| Formula | Theory | d_min (film–substrate) [Å] | Interfacial dipole [eV] |
|---|---|---|---|
| Mo₂C(010) [Pbcn]/TiO₂(101) [P4₂/mnm] | r2SCAN+rVV10 | 2.07 | -0.68 |